Relaxed structures from a DFT study of these cases:
- an O vacancy with added OH near the interface of Si4O5N2 on Si(001)
- an O vacancy near the interface of Si4O5N2 on Si(001)

They can include metastable forms and reference structures, such as a clean host or a free molecule. Learned potentials proposed many of the starting structures, and made any amorphous part.

A periodic cell (H7N22O54Si154, charge -1), relaxed in r2SCAN:
237
Lattice="11.5491 0 0 0 11.5491 0 -0.5436 -0.5228 28.8671" pbc="T T T"
O 10.915 7.313 0.155
O 0.393 11.342 0.289
O 3.302 11.315 0.318
Si 10.297 11.416 0.488
Si 2.189 3.548 0.628
Si 9.297 3.844 0.585
O 5.141 6.016 0.588
Si 4.944 11.248 0.625
Si 4.566 7.528 0.652
Si 5.193 3.278 0.823
Si 9.473 7.449 1.004
Si 2.268 7.579 1.017
Si 1.842 11.343 1.114
Si 9.56 1.783 1.81
O 5.561 8.069 1.823
Si 5.465 5.229 2.036
Si 1.785 5.511 2.011
Si 9.548 9.58 1.958
Si 5.482 1.452 2.132
Si 1.832 1.823 2.217
Si 9.367 5.519 2.235
Si 5.533 9.657 2.284
Si 1.814 9.417 2.375
Si 7.581 1.714 3.263
Si 11.353 1.85 3.408
Si 11.399 5.548 3.425
Si 7.38 5.602 3.422
Si 7.613 9.648 3.391
Si 3.64 5.547 3.501
Si 11.336 9.448 3.51
Si 3.69 1.717 3.623
Si 3.686 9.556 3.735
Si 7.494 3.643 4.736
Si 7.493 7.605 4.709
Si 7.581 -0.071 4.821
Si 11.354 7.49 4.808
Si 11.365 11.439 4.781
Si 3.697 3.675 4.915
Si 11.376 3.693 4.859
Si 3.694 7.502 4.87
Si 3.639 11.439 5.046
Si 9.407 7.522 6.135
Si 1.744 3.673 6.238
Si 5.642 3.661 6.219
Si 9.413 3.69 6.165
Si 1.733 7.526 6.185
Si 5.635 7.548 6.187
Si 5.653 11.42 6.222
Si 9.48 11.433 6.19
Si 1.668 11.426 6.253
Si 9.419 5.62 7.542
Si 1.71 9.466 7.536
Si 9.448 9.468 7.508
Si 1.725 1.771 7.616
Si 5.627 1.756 7.602
Si 9.458 1.779 7.572
Si 1.745 5.62 7.578
Si 5.648 5.617 7.555
Si 5.615 9.475 7.553
Si 3.678 1.747 8.93
Si 7.544 1.739 8.947
Si 3.698 5.627 8.919
Si 11.355 5.626 8.928
Si 3.648 9.488 8.875
Si 7.542 9.476 8.906
Si 11.36 9.475 8.906
Si 11.366 1.771 8.965
Si 7.535 5.618 8.952
Si -0.171 -0.172 10.317
Si 3.659 -0.177 10.292
Si 7.533 -0.183 10.327
Si -0.17 3.691 10.297
Si 3.685 3.674 10.268
Si 7.534 3.664 10.272
Si -0.168 7.579 10.279
Si 3.662 7.589 10.26
Si 7.537 7.574 10.282
Si 9.444 3.645 11.622
Si 1.77 3.667 11.647
Si 5.612 3.671 11.619
Si 5.588 7.647 11.611
Si 9.467 7.596 11.633
Si 1.764 -0.182 11.698
Si 5.57 -0.183 11.666
Si 9.466 -0.178 11.697
Si 1.752 7.55 11.667
Si 5.551 5.676 12.838
Si 9.503 5.612 12.857
Si 5.568 1.743 13.006
Si 9.452 1.754 13.048
Si 1.763 5.587 12.992
Si 1.745 1.754 13.058
Si 1.804 9.452 13.096
Si 5.605 9.504 13.126
Si 9.469 9.469 13.101
Si 7.527 5.785 14.036
Si -0.204 5.482 14.293
Si 3.722 5.668 14.308
Si -0.185 1.717 14.444
Si 7.487 1.734 14.368
Si 3.68 1.803 14.425
Si -0.134 9.366 14.445
Si 7.556 9.611 14.514
Si 3.704 9.415 14.555
Si 7.337 3.868 15.277
Si 7.537 7.545 15.607
Si 3.622 3.79 15.73
Si 0 7.344 15.66
Si -0.183 -0.245 15.796
Si 3.714 -0.112 15.804
Si -0.243 3.626 15.834
Si 3.654 7.417 15.9
Si 7.62 -0.008 16.036
Si 9.082 3.875 16.732
Si 5.624 4.451 16.782
Si 9.526 7.11 16.774
Si 5.745 6.808 16.928
Si 1.732 0.164 17.036
H 1.72 1.661 17.043
Si 1.732 4.422 17.029
Si 1.731 6.859 17.206
Si 5.571 -0.019 17.276
N 9.274 5.447 17.4
Si 9.678 -0.036 17.456
O 8.307 2.777 17.767
O 5.356 10.128 18.169
O 6.044 3.965 18.337
N 5.649 1.356 18.41
N 9.78 7.64 18.442
O 10.238 1.147 18.489
O 1.994 3.697 18.508
O 6.247 6.967 18.5
O 9.459 10.249 18.458
Si 6.904 2.61 18.586
Si 9.674 6.004 18.94
Si 1.813 -0.032 19.378
O 3.315 8.741 19.438
Si 9.372 8.952 19.427
O 11.074 5.384 19.465
Si 4.397 9.961 19.487
N 3.545 -0.074 19.587
Si 4.532 1.339 19.768
N 1.024 1.524 19.943
Si 7.111 7.058 19.866
Si 10.846 1.387 19.993
Si 1.922 3.063 19.992
N 7.776 8.659 19.997
O 7.407 2.312 20.09
N 8.454 5.915 20.119
N 1.138 10.086 20.165
Si 2.046 8.596 20.483
N 3.478 2.542 20.557
O 1.305 7.1 20.586
O 7.528 -0.315 20.802
Si 0.428 5.704 20.773
O 10.301 9.105 20.802
O 5.374 9.689 20.755
O 10.505 0.084 20.877
O 10.135 2.575 20.856
O 1.333 4.319 20.947
H 6.13 6.841 20.933
Si 6.973 9.732 21.038
Si 7.041 1.182 21.215
Si -0.206 10.303 21.214
N 5.36 1.17 21.328
Si 9.002 5.642 21.716
Si 3.869 1.62 22.049
N 10.741 5.875 22.015
O 2.588 8.908 21.97
H 2.884 0.537 22.073
Si 9.257 2.676 22.239
O 8.622 4.161 22.253
O 8.004 1.65 22.431
O 8.093 6.686 22.566
H 2.887 8.267 22.623
O 7.256 9.257 22.583
O 0.318 10.519 22.748
Si 7.213 7.809 23.305
O 5.628 7.394 23.384
O 10.197 2.404 23.527
O 3.951 2.048 23.63
H 1.272 4.762 23.723
Si 10.957 6.173 23.696
O 10.792 7.758 24.051
Si 0.971 10.936 24.188
H 7.082 4.387 24.335
N 0.866 5.486 24.303
O 2.499 -0.054 24.353
O 3.235 8.037 24.373
O 9.66 5.545 24.465
Si 4.728 7.481 24.724
O 0.087 0.604 24.786
Si 3.575 1.045 24.894
N 7.827 7.753 24.912
Si 10.465 1.693 24.95
N 0.881 9.488 25.107
N 7.122 4.949 25.175
Si 8.391 6.093 25.311
Si 10.901 8.767 25.319
O 4.9 0.266 25.418
O 4.609 6.004 25.404
O 9.787 9.932 25.416
O 9.174 0.936 25.58
Si 2.186 8.509 25.554
N 5.379 8.611 25.833
O 10.899 2.853 25.978
Si 1.348 5.559 25.963
Si 7.062 8.832 26.033
N 7.265 10.552 26.018
O 3.031 1.961 26.115
Si 5.753 5.127 26.183
O 1.803 7.088 26.234
Si 8.892 11.028 26.227
O 2.48 4.479 26.388
Si 5.921 -0.084 26.646
O 2.963 9.395 26.644
O 10.875 7.932 26.702
N 5.105 3.661 26.797
N 8.873 6.166 26.939
Si 3.403 3.288 27.003
N 0.009 5.276 27.012
Si 4.45 9.101 27.178
O 6.484 1.288 27.3
Si -0.41 3.644 27.355
O 6.303 6.023 27.433
Si 10.461 6.532 27.418
O 7.456 8.382 27.551
O 9.226 11.023 27.82
Si 6.084 2.741 27.932
N 5.099 10.535 27.882
Si 7.634 6.797 27.95
O 0.729 2.832 28.157
O 4.355 7.879 28.213
O 9.919 3.644 28.385
O 7.452 3.425 28.459
H 1.212 7.306 28.527
N 3.191 2.98 28.718

A periodic cell (H7N22O54Si154, charge -1), relaxed in r2SCAN:
237
Lattice="11.5491 0 0 0 11.5491 0 -0.5436 -0.5228 28.8671" pbc="T T T"
O 10.904 7.298 0.153
O 0.39 11.34 0.295
O 3.302 11.322 0.331
Si 10.295 11.413 0.491
Si 2.187 3.547 0.632
Si 9.291 3.84 0.583
O 5.142 6.016 0.594
Si 4.944 11.249 0.634
Si 4.564 7.526 0.66
Si 5.19 3.276 0.821
Si 9.464 7.441 1.002
Si 2.264 7.577 1.018
Si 1.839 11.343 1.12
Si 9.555 1.78 1.811
O 5.546 8.062 1.845
Si 5.463 5.225 2.039
Si 1.783 5.51 2.014
Si 9.545 9.574 1.956
Si 5.481 1.454 2.137
Si 1.828 1.823 2.222
Si 9.364 5.513 2.235
Si 5.528 9.655 2.291
Si 1.812 9.414 2.378
Si 7.579 1.712 3.266
Si 11.348 1.849 3.41
Si 11.395 5.546 3.425
Si 7.378 5.597 3.424
Si 7.611 9.644 3.392
Si 3.638 5.546 3.504
Si 11.332 9.445 3.51
Si 3.686 1.717 3.626
Si 3.681 9.556 3.74
Si 7.491 3.639 4.739
Si 7.49 7.601 4.709
Si 7.578 -0.075 4.821
Si 11.35 7.487 4.809
Si 11.36 11.437 4.78
Si 3.692 3.674 4.918
Si 11.372 3.691 4.86
Si 3.691 7.501 4.872
Si 3.635 11.44 5.049
Si 9.403 7.518 6.135
Si 1.739 3.67 6.239
Si 5.638 3.658 6.221
Si 9.41 3.687 6.167
Si 1.729 7.522 6.186
Si 5.632 7.545 6.187
Si 5.65 11.417 6.223
Si 9.476 11.43 6.191
Si 1.662 11.424 6.254
Si 9.416 5.618 7.543
Si 1.706 9.463 7.535
Si 9.445 9.464 7.508
Si 1.72 1.768 7.616
Si 5.623 1.753 7.602
Si 9.455 1.776 7.572
Si 1.741 5.618 7.579
Si 5.645 5.615 7.556
Si 5.611 9.471 7.553
Si 3.674 1.743 8.93
Si 7.541 1.735 8.947
Si 3.694 5.623 8.919
Si 11.352 5.623 8.928
Si 3.644 9.484 8.874
Si 7.538 9.473 8.905
Si 11.356 9.472 8.906
Si 11.362 1.768 8.965
Si 7.531 5.615 8.953
Si -0.174 -0.176 10.316
Si 3.654 -0.181 10.29
Si 7.529 -0.187 10.326
Si -0.173 3.689 10.296
Si 3.681 3.671 10.268
Si 7.53 3.66 10.271
Si -0.171 7.576 10.279
Si 3.657 7.586 10.259
Si 7.533 7.571 10.281
Si 9.441 3.642 11.62
Si 1.766 3.662 11.646
Si 5.609 3.666 11.618
Si 5.585 7.643 11.609
Si 9.463 7.592 11.632
Si 1.759 -0.187 11.698
Si 5.565 -0.188 11.663
Si 9.463 -0.183 11.695
Si 1.748 7.546 11.666
Si 5.548 5.671 12.835
Si 9.498 5.608 12.856
Si 5.563 1.736 13.003
Si 9.452 1.75 13.044
Si 1.759 5.582 12.99
Si 1.741 1.75 13.057
Si 1.799 9.448 13.097
Si 5.601 9.5 13.123
Si 9.465 9.465 13.099
Si 7.523 5.782 14.036
Si -0.208 5.476 14.29
Si 3.719 5.662 14.304
Si -0.189 1.71 14.444
Si 7.486 1.73 14.359
Si 3.676 1.798 14.423
Si -0.14 9.36 14.445
Si 7.552 9.609 14.512
Si 3.702 9.41 14.552
Si 7.33 3.86 15.27
Si 7.532 7.544 15.607
Si 3.62 3.785 15.729
Si -0.009 7.337 15.66
Si -0.186 -0.253 15.797
Si 3.713 -0.118 15.802
Si -0.248 3.62 15.831
Si 3.65 7.411 15.893
Si 7.627 -0.007 16.028
Si 9.074 3.864 16.723
Si 5.622 4.448 16.778
Si 9.517 7.101 16.775
Si 5.738 6.804 16.924
Si 1.73 0.148 17.035
Si 1.728 4.411 17.025
H 1.718 1.645 17.056
Si 1.728 6.848 17.194
Si 5.582 -0.006 17.26
N 9.246 5.438 17.39
Si 9.677 -0.051 17.462
O 8.308 2.767 17.764
O 5.396 10.136 18.155
O 6.049 3.967 18.335
N 5.649 1.361 18.405
N 9.771 7.617 18.447
O 10.232 1.121 18.509
O 1.99 3.679 18.502
O 6.231 6.969 18.499
O 9.459 10.226 18.455
Si 6.905 2.611 18.584
Si 9.643 5.979 18.936
Si 1.818 -0.055 19.377
O 3.327 8.744 19.356
Si 9.37 8.933 19.429
Si 4.41 9.96 19.442
O 11.024 5.319 19.459
N 3.554 -0.082 19.57
Si 4.531 1.337 19.762
N 1.028 1.503 19.944
Si 7.092 7.053 19.867
Si 10.851 1.359 20.008
Si 1.913 3.051 19.988
N 7.767 8.652 19.997
O 7.403 2.311 20.09
N 8.426 5.905 20.119
N 1.176 10.05 20.18
Si 2.065 8.524 20.403
O 1.22 7.092 20.475
N 3.471 2.531 20.556
Si 0.394 5.686 20.745
O 5.349 9.675 20.749
O 7.512 -0.322 20.788
O 10.309 9.084 20.796
O 10.539 0.052 20.9
O 10.133 2.545 20.865
O 1.318 4.312 20.931
H 6.106 6.847 20.932
Si 6.961 9.725 21.032
Si 7.036 1.178 21.21
Si -0.179 10.261 21.22
N 5.356 1.163 21.324
Si 8.986 5.641 21.717
O 2.68 8.494 21.9
Si 3.867 1.613 22.046
N 10.728 5.879 22.006
H 2.892 0.516 22.068
H 3.476 8.99 22.104
Si 9.249 2.669 22.242
O 8.614 4.153 22.244
O 7.998 1.638 22.428
O 8.07 6.683 22.564
O 7.239 9.258 22.578
O 0.378 10.453 22.746
Si 7.197 7.811 23.309
O 5.608 7.421 23.389
O 10.182 2.409 23.534
O 3.941 2.035 23.627
H 1.405 4.942 23.665
Si 10.952 6.178 23.691
O 10.778 7.767 24.044
Si 0.972 10.914 24.201
H 7.066 4.392 24.324
N 0.846 5.481 24.312
O 2.5 -0.07 24.358
O 3.229 8.085 24.418
O 9.653 5.551 24.459
O 0.075 0.592 24.749
Si 4.701 7.499 24.729
Si 3.57 1.039 24.899
Si 10.461 1.685 24.947
N 7.818 7.754 24.912
N 0.869 9.49 25.146
N 7.11 4.951 25.166
Si 8.382 6.093 25.307
Si 10.89 8.761 25.324
O 4.896 0.263 25.421
O 4.597 6.01 25.396
O 9.776 9.926 25.418
O 9.171 0.929 25.579
Si 2.18 8.511 25.59
N 5.374 8.615 25.848
O 10.906 2.829 25.984
Si 1.339 5.559 25.965
Si 7.055 8.831 26.04
N 7.259 10.552 26.024
O 3.024 1.959 26.115
Si 5.74 5.132 26.174
Si 8.886 11.024 26.23
O 1.799 7.082 26.261
O 2.472 4.478 26.39
Si 5.918 -0.085 26.653
O 10.857 7.919 26.701
O 2.945 9.395 26.697
N 5.097 3.663 26.793
N 8.86 6.154 26.936
Si 3.397 3.289 27.002
N -0.005 5.265 27.003
Si 4.446 9.104 27.193
O 6.481 1.293 27.297
Si -0.414 3.633 27.353
O 6.292 6.024 27.426
Si 10.447 6.518 27.415
O 7.46 8.379 27.555
O 9.225 11.023 27.823
Si 6.078 2.746 27.928
Si 7.624 6.791 27.948
N 5.098 10.54 27.892
O 0.725 2.83 28.164
O 4.373 7.883 28.233
O 9.912 3.632 28.38
O 7.444 3.43 28.46
H 1.2 7.303 28.532
N 3.187 2.978 28.718

A periodic cell (H7N22O54Si154, net moment 1 μB), relaxed in r2SCAN:
237
Lattice="11.5491 0 0 0 11.5491 0 -0.5436 -0.5228 28.8671" pbc="T T T"
O 10.913 7.308 0.152
O 0.398 11.347 0.297
O 3.31 11.33 0.334
Si 10.303 11.419 0.492
Si 2.195 3.555 0.631
Si 9.299 3.85 0.583
O 5.154 6.024 0.596
Si 4.952 11.258 0.637
Si 4.572 7.533 0.663
Si 5.2 3.286 0.82
Si 9.473 7.448 1.001
Si 2.272 7.586 1.016
Si 1.847 11.351 1.121
Si 9.561 1.788 1.809
O 5.548 8.068 1.854
Si 5.471 5.233 2.04
Si 1.788 5.519 2.011
Si 9.55 9.58 1.956
Si 5.487 1.463 2.138
Si 1.834 1.831 2.222
Si 9.369 5.522 2.236
Si 5.533 9.662 2.295
Si 1.818 9.421 2.379
Si 7.585 1.72 3.264
Si 11.353 1.857 3.408
Si 7.383 5.606 3.425
Si 11.401 5.553 3.424
Si 7.617 9.651 3.391
Si 3.642 5.554 3.501
Si 11.337 9.452 3.51
Si 3.692 1.725 3.626
Si 3.686 9.565 3.743
Si 7.495 3.647 4.737
Si 7.494 7.61 4.708
Si 7.581 -0.067 4.819
Si 11.353 7.494 4.807
Si 11.362 11.445 4.779
Si 3.695 3.682 4.915
Si 11.376 3.699 4.858
Si 3.694 7.508 4.87
Si 3.638 11.45 5.051
Si 9.406 7.525 6.133
Si 9.478 -0.111 6.19
Si 1.742 3.677 6.237
Si 5.641 3.666 6.217
Si 9.413 3.694 6.164
Si 1.732 7.528 6.183
Si 5.635 7.551 6.184
Si 5.655 11.425 6.222
Si 1.664 11.432 6.253
Si 9.417 5.624 7.539
Si 1.706 9.469 7.531
Si 9.445 9.471 7.504
Si 1.721 1.776 7.615
Si 5.626 1.762 7.601
Si 9.455 1.786 7.571
Si 1.742 5.623 7.576
Si 5.646 5.621 7.552
Si 5.613 9.477 7.55
Si 3.676 1.749 8.926
Si 7.541 1.749 8.949
Si 3.695 5.627 8.914
Si 7.532 5.622 8.949
Si 11.352 5.627 8.924
Si 3.644 9.489 8.868
Si 7.539 9.479 8.902
Si 11.356 9.477 8.9
Si 11.362 1.774 8.962
Si -0.177 -0.172 10.309
Si 3.654 -0.177 10.282
Si 7.528 -0.178 10.319
Si -0.176 3.694 10.293
Si 3.682 3.675 10.265
Si 7.529 3.675 10.278
Si -0.175 7.581 10.272
Si 3.658 7.59 10.252
Si 7.532 7.576 10.278
Si 9.443 3.647 11.626
Si 1.764 3.661 11.639
Si 5.603 3.673 11.624
Si 5.582 7.649 11.605
Si 9.463 7.598 11.63
Si 1.757 -0.181 11.687
Si 5.564 -0.182 11.653
Si 9.459 -0.175 11.686
Si 1.746 7.551 11.655
Si 5.55 5.684 12.84
Si 9.494 5.618 12.861
Si 5.564 1.736 13
Si 9.441 1.75 13.043
Si 1.755 5.587 12.975
Si 1.736 1.75 13.05
Si 1.797 9.45 13.082
Si 5.608 9.508 13.112
Si 9.454 9.474 13.089
Si 7.522 5.781 14.047
Si -0.203 5.462 14.288
Si 3.706 5.655 14.299
Si -0.195 1.698 14.433
Si 7.48 1.716 14.364
Si 3.672 1.784 14.41
Si -0.144 9.396 14.424
Si 3.701 9.442 14.531
Si 7.549 9.618 14.513
Si 7.322 3.849 15.265
Si -0.088 7.37 15.624
Si 7.53 7.554 15.605
Si 3.636 3.767 15.714
Si -0.197 -0.246 15.806
Si 3.707 -0.111 15.81
Si -0.28 3.599 15.826
Si 3.733 7.449 15.871
Si 7.619 -0.015 16.043
Si 9.048 3.856 16.735
Si 5.624 4.434 16.787
Si 9.484 7.093 16.802
Si 1.752 6.699 16.91
Si 5.77 6.787 16.945
Si 1.723 0.138 17.044
Si 1.72 4.275 17.01
H 1.71 1.636 17.064
Si 5.571 -0.024 17.272
N 9.22 5.432 17.394
Si 9.67 -0.061 17.475
O 8.293 2.755 17.77
O 5.359 10.107 18.143
O 6.034 3.947 18.338
N 5.64 1.339 18.417
O 10.223 1.113 18.516
O 1.996 3.662 18.515
O 6.232 6.958 18.517
N 9.786 7.598 18.463
O 9.476 10.204 18.457
Si 6.892 2.592 18.597
Si 9.631 5.956 18.946
Si 1.813 -0.066 19.39
O 11.007 5.267 19.443
O 3.295 8.718 19.365
Si 9.376 8.921 19.446
Si 4.392 9.932 19.449
N 3.545 -0.104 19.58
Si 4.527 1.312 19.78
Si 7.093 7.045 19.891
Si 10.841 1.349 20.018
N 1.021 1.489 19.95
Si 1.914 3.028 20.008
N 7.771 8.643 20
O 7.393 2.307 20.1
N 8.42 5.893 20.129
N 1.169 10.039 20.191
O 1.206 7.054 20.3
Si 2.025 8.5 20.403
N 3.47 2.512 20.565
Si 0.387 5.666 20.716
O 5.348 9.651 20.735
O 7.506 -0.327 20.779
O 10.316 9.071 20.811
O 10.529 0.04 20.904
O 10.129 2.538 20.87
O 1.317 4.301 20.925
H 6.098 6.843 20.947
Si 6.957 9.72 21.032
Si 7.035 1.169 21.222
Si -0.182 10.259 21.241
N 5.354 1.145 21.336
Si 8.994 5.643 21.729
O 2.536 8.342 21.92
N 10.743 5.893 21.99
H 2.893 0.508 22.08
Si 3.869 1.603 22.065
Si 9.251 2.667 22.253
O 8.626 4.155 22.251
O 8 1.634 22.433
H 3.15 8.934 22.357
O 8.079 6.699 22.555
O 7.243 9.265 22.576
O 0.394 10.471 22.753
Si 7.205 7.82 23.315
O 5.618 7.427 23.392
O 10.189 2.409 23.537
O 3.946 2.038 23.636
H 1.389 4.906 23.673
Si 10.968 6.192 23.684
O 10.797 7.78 24.035
Si 0.978 10.93 24.22
H 7.073 4.398 24.324
N 0.857 5.49 24.305
O 2.51 -0.066 24.365
O 9.659 5.567 24.439
O 3.247 8.122 24.411
Si 4.714 7.511 24.733
O 0.086 0.609 24.762
Si 3.579 1.042 24.913
N 7.832 7.764 24.912
Si 10.465 1.696 24.958
N 7.115 4.965 25.16
N 0.878 9.5 25.15
Si 8.392 6.1 25.304
Si 10.899 8.769 25.323
O 4.907 0.266 25.426
O 4.6 6.023 25.396
O 9.787 9.936 25.414
O 9.178 0.937 25.584
Si 2.192 8.525 25.593
N 5.387 8.622 25.853
O 10.906 2.849 25.986
Si 1.351 5.566 25.962
Si 7.068 8.839 26.044
N 7.27 10.559 26.026
O 3.032 1.963 26.125
Si 5.746 5.143 26.172
O 1.817 7.09 26.246
Si 8.896 11.031 26.233
O 2.481 4.482 26.382
Si 5.93 -0.077 26.658
O 10.869 7.923 26.696
O 2.957 9.402 26.703
N 5.105 3.673 26.791
N 8.873 6.157 26.932
Si 3.406 3.298 27.005
N 0.01 5.276 27.005
Si 4.459 9.111 27.199
O 6.491 1.302 27.298
Si -0.404 3.646 27.358
O 6.301 6.034 27.422
Si 10.459 6.525 27.415
O 7.477 8.384 27.555
O 9.235 11.026 27.824
Si 6.089 2.756 27.926
Si 7.636 6.795 27.945
N 5.11 10.548 27.898
O 0.735 2.836 28.161
O 4.386 7.891 28.238
O 9.927 3.65 28.39
O 7.456 3.44 28.455
H 1.209 7.316 28.53
N 3.196 2.991 28.72

A periodic cell (H7N22O54Si154, charge +1), relaxed in r2SCAN:
237
Lattice="11.5491 0 0 0 11.5491 0 -0.5436 -0.5228 28.8671" pbc="T T T"
O 10.914 7.303 0.165
O 3.309 11.334 0.32
O 0.4 11.36 0.296
Si 10.306 11.428 0.497
Si 9.301 3.854 0.572
O 5.157 6.033 0.59
Si 4.95 11.261 0.625
Si 2.199 3.565 0.652
Si 4.577 7.543 0.651
Si 5.202 3.292 0.828
Si 9.469 7.458 1.006
Si 2.276 7.597 1.011
Si 1.85 11.36 1.117
Si 9.563 1.798 1.809
O 5.556 8.081 1.839
Si 5.474 5.246 2.036
Si 1.793 5.535 2.018
Si 9.553 9.591 1.958
Si 5.488 1.465 2.135
Si 1.839 1.835 2.23
Si 9.378 5.526 2.231
Si 5.535 9.672 2.286
Si 1.819 9.431 2.374
Si 7.585 1.729 3.262
Si 11.354 1.868 3.409
Si 7.389 5.615 3.419
Si 11.405 5.569 3.426
Si 7.617 9.663 3.389
Si 3.649 5.569 3.502
Si 11.34 9.465 3.511
Si 3.698 1.733 3.628
Si 3.688 9.576 3.737
Si 7.496 3.658 4.733
Si 7.497 7.621 4.704
Si 7.582 -0.056 4.818
Si 11.354 7.509 4.81
Si 11.362 11.458 4.782
Si 3.698 3.696 4.912
Si 11.378 3.712 4.857
Si 3.697 7.522 4.871
Si 3.64 -0.092 5.05
Si 9.405 7.543 6.134
Si 5.656 -0.112 6.22
Si 9.476 -0.096 6.192
Si 1.745 3.692 6.234
Si 5.642 3.681 6.214
Si 9.413 3.71 6.161
Si 1.734 7.544 6.184
Si 5.638 7.566 6.183
Si 1.666 -0.103 6.253
Si 5.646 5.637 7.549
Si 9.416 5.64 7.537
Si 1.706 9.485 7.534
Si 9.441 9.489 7.508
Si 1.722 1.792 7.613
Si 5.623 1.777 7.593
Si 9.451 1.804 7.571
Si 1.743 5.639 7.575
Si 5.614 9.492 7.55
Si 3.678 1.766 8.924
Si 7.532 1.772 8.944
Si 3.696 5.644 8.913
Si 7.53 5.641 8.946
Si 11.351 5.643 8.921
Si 3.645 9.508 8.87
Si 7.535 9.501 8.908
Si 11.354 9.496 8.901
Si 11.362 1.792 8.958
Si -0.178 -0.15 10.309
Si 3.656 -0.156 10.285
Si 7.52 -0.148 10.319
Si -0.179 3.71 10.292
Si 3.683 3.692 10.263
Si 7.516 3.696 10.276
Si -0.176 7.597 10.268
Si 3.658 7.607 10.252
Si 7.527 7.593 10.277
Si 1.767 3.671 11.634
Si 5.595 3.703 11.637
Si 9.432 3.657 11.615
Si 9.46 7.618 11.623
Si 5.58 7.674 11.609
Si 1.757 -0.157 11.687
Si 5.561 -0.146 11.664
Si 9.452 -0.142 11.68
Si 1.744 7.571 11.651
Si 9.474 5.628 12.839
Si 5.529 5.717 12.859
Si 5.559 1.772 13.02
Si 1.755 5.6 12.961
Si 1.74 1.77 13.059
Si 9.439 1.775 13.054
Si 1.801 9.472 13.076
Si 5.61 9.535 13.111
Si 9.444 9.504 13.069
Si 7.515 5.79 14.05
Si -0.219 5.434 14.243
Si 3.683 5.688 14.323
Si -0.192 1.721 14.442
Si 7.48 1.738 14.382
Si 3.666 1.825 14.435
Si -0.158 9.438 14.392
Si 3.707 9.478 14.528
Si 7.556 9.647 14.511
Si 7.316 3.873 15.29
Si -0.114 7.37 15.507
Si 7.49 7.578 15.6
Si -0.186 -0.227 15.81
Si 3.73 -0.085 15.817
Si -0.27 3.622 15.845
Si 3.603 3.814 15.752
Si 3.719 7.499 15.886
Si 7.621 -0.002 16.059
Si 9.054 3.859 16.747
Si 9.468 7.049 16.699
Si 5.611 4.443 16.81
Si 1.679 6.877 16.939
Si 1.744 0.176 17.03
Si 5.753 6.794 16.96
H 1.72 1.675 17.063
Si 1.701 4.366 17.08
Si 5.579 -0.033 17.302
N 9.273 5.451 17.429
Si 9.682 -0.034 17.474
O 8.307 2.773 17.794
O 5.37 10.107 18.19
O 1.267 7.848 18.252
H 10.966 7.835 18.337
N 5.651 1.342 18.433
O 6.042 3.957 18.358
N 9.952 7.654 18.448
O 10.236 1.111 18.542
O 6.275 6.959 18.518
O 9.508 10.211 18.457
Si 6.898 2.598 18.613
O 1.98 3.712 18.568
Si 9.73 5.945 18.965
Si 1.847 -0.059 19.364
O 11.169 5.43 19.462
O 3.404 8.652 19.494
Si 9.376 8.987 19.489
Si 4.425 9.926 19.52
N 3.563 -0.119 19.611
Si 1.808 8.373 19.703
Si 4.546 1.306 19.8
Si 7.121 7.032 19.895
Si 10.873 1.323 20.04
N 1.051 1.478 19.958
Si 1.936 3.026 20.043
N 7.797 8.64 19.986
O 7.408 2.31 20.112
N 8.512 5.944 20.115
N 1.188 9.981 20.074
N 3.495 2.509 20.578
O 1.371 7.09 20.683
O 7.553 -0.324 20.775
Si 0.469 5.683 20.847
O 10.374 9.036 20.797
O 5.403 9.658 20.781
O 10.601 -0.009 20.911
O 10.157 2.509 20.89
O 1.338 4.279 20.994
H 6.142 6.802 20.953
Si 7 9.73 21.053
Si 7.056 1.168 21.232
Si -0.086 10.212 21.214
N 5.377 1.133 21.349
Si 9.025 5.651 21.747
N 10.758 5.874 22.032
H 2.914 0.508 22.095
Si 3.892 1.598 22.087
O 8.62 4.155 22.197
Si 9.26 2.672 22.26
O 8.019 1.629 22.443
O 8.092 6.708 22.533
O 7.32 9.262 22.576
O 0.553 10.398 22.689
Si 7.227 7.82 23.323
O 5.64 7.439 23.363
O 3.963 2.051 23.648
O 10.181 2.467 23.558
Si 10.968 6.172 23.732
H 1.175 4.65 23.792
O 10.819 7.757 24.074
Si 1.018 10.916 24.19
H 7.076 4.38 24.342
N 0.865 5.463 24.31
O 3.231 8.109 24.333
O 2.527 -0.051 24.379
O 9.633 5.548 24.433
O 0.065 0.585 24.633
Si 4.708 7.524 24.69
Si 3.595 1.054 24.929
Si 10.488 1.693 24.947
N 7.842 7.761 24.915
N 0.883 9.504 25.136
N 7.107 4.966 25.164
Si 8.384 6.094 25.322
O 4.927 0.285 25.425
O 4.601 6.039 25.37
Si 10.911 8.772 25.35
O 9.794 9.933 25.42
Si 2.204 8.519 25.545
O 9.209 0.939 25.591
N 5.384 8.63 25.82
O 10.993 2.817 25.976
Si 1.354 5.561 25.971
Si 7.065 8.845 26.036
N 7.278 10.566 26.02
O 3.035 1.969 26.136
Si 5.732 5.156 26.167
O 1.807 7.093 26.203
Si 8.905 11.033 26.238
O 2.483 4.485 26.397
Si 5.942 -0.067 26.661
O 10.88 7.931 26.723
O 2.968 9.393 26.655
N 5.102 3.684 26.794
N 8.876 6.165 26.941
Si 3.408 3.302 27.021
N 0.01 5.272 27.014
Si 4.462 9.113 27.176
O 6.501 1.312 27.305
Si -0.391 3.633 27.357
O 6.297 6.051 27.41
Si 10.463 6.525 27.43
O 7.466 8.392 27.549
O 9.235 11.029 27.828
Si 6.086 2.766 27.931
Si 7.63 6.806 27.949
N 5.108 10.55 27.883
O 0.732 2.84 28.192
O 4.381 7.896 28.218
O 9.899 3.615 28.335
O 7.44 3.465 28.473
H 1.212 7.321 28.523
N 3.196 2.998 28.733
